DFT results

hydroxylated (010) face of beta-Ga2O3 bearing 5.8 terminal and 5.8 bridging OH groups per square nanometer, surface O atom (bonded to 2 Ga, and to Sn of the adsorbate; 1.7 Å below the adsorbate-free surface's top heavy atom; one of 2 alike) beside the adsorbed product of the step O-H* + O-Sn(NMe2)3* → (O)2Sn(NMe2)2* + HNMe2 (earlier: Sn(NMe2)4 binds at O-H and loses NMe2 as HNMe2), coverage 0.73 per nm² | r2SCAN+rVV10 (remark: the product may have lower forms) | length of the shortest oxygen–gallium bond 1.85 angstrom | longest O–Ga bond 1.89 angstrom | O–Sn bond length to the adsorbate 2.20 angstrom